amorphous InGaZnO₄ quenched at 3 K/ps, In atom (neighbours O at 2.05, 2.06, 2.13, 2.18 and 2.30 Å; nearest metal Zn at 3.12 Å; 4.36 Å from the defect) at interstitial H (charge 0; as H on metal; nearest metals Zn at 1.8 Å, Zn at 1.9 Å, Ga at 2.5 Å, Zn at 2.8 Å and Ga at 3.2 Å)
functional: r²SCAN
remark: a learned potential made the glass; the structure isn't a minimum in HSE06; this form is never the stable one in HSE06
s-orbital spin population in the atom's PAW sphere: -0.002 electrons
p-projected spin density integrated over the atomic PAW sphere: 0.001 electrons
nd↑ − nd↓ in the atom's PAW sphere: 0.002 electrons